Computed values

Within DFT-LDA, Al2AsP in P-4m2 (remark: doubtful: it includes the strain energy of another functional's geometry) is found to have a mixing energy relative to AlP and AlAs in the F-43m structure of 6.093 meV/atom.